DFT results

formula  symmetry  theory  result
KBiTe2O8  C2/c  r2SCAN shifted to the HSE06 gap  refractive index at 589 nm (along b) 2.07; refractive index at 589 nm (at 15° from a) 2.08; refractive index at 589 nm (at 55° from c) 2.15
LiNb3O8  P21/c  r2SCAN shifted to the HSE06 gap  refractive index at 589 nm (at 35° from a) 2.23; refractive index at 589 nm (along b) 2.33; refractive index at 589 nm (at 18° from c) 2.34
K₂HgBr₂Cl₂  Pbam  r2SCAN+rVV10 shifted to the HSE06 gap  refractive index at 589 nm (along a) 1.86; refractive index at 589 nm (along b) 1.87; refractive index at 589 nm (along c) 1.89
Cm(NO3)(OH)2  P21  r2SCAN+rVV10 shifted to the HSE06 gap  refractive index at 589 nm (perpendicular to the bc plane) 1.75; refractive index at 589 nm (along b) 1.82; refractive index at 589 nm (along c) 1.90
BaMgTe₂O₇  Ama2  r2SCAN shifted to the HSE06 gap  refractive index at 589 nm (along a) 1.98; refractive index at 589 nm (along b) 1.91; refractive index at 589 nm (along c) 2.01
CeZnF₆  R3̄  r2SCAN shifted to the HSE06 gap  refractive index at 589 nm (across c) 1.58; refractive index at 589 nm (along c) 1.60
Ca₅Ta₄O₁₅  P3̄c1  r2SCAN shifted to the HSE06 gap  refractive index at 589 nm (across c) 2.10; refractive index at 589 nm (along c) 2.00
Ba₃GeO  Imma  r2SCAN+rVV10 shifted to the HSE06 gap  refractive index at 589 nm (along a) 2.97; refractive index at 589 nm (along b) 3.34; refractive index at 589 nm (along c) 3.73